Computed values

r²SCAN predicts that Ru4Zn2Si3 [I4/mmm] has a ΔEf of -0.49 eV per atom.